DFT results

rev-vdW-DF2 gives the band of the Si-O stretch of O bonded to Ir and Si (mixed with the rock of CH2 bonded to two C; 2 modes per cell) at the reacting site after the step O-H* + Ir(EtCp)(cod) → O-Ir(cod)* + EtCpH (cod = 1,5-cyclooctadiene) on α-cristobalite SiO2(101) with 4.9 single silanols per nm² (1.6 nm² cell) (remark: not checked against measurements; the product may have lower forms) an integrated IR absorption intensity per cell, polarised along the surface normal of 170 km/mol.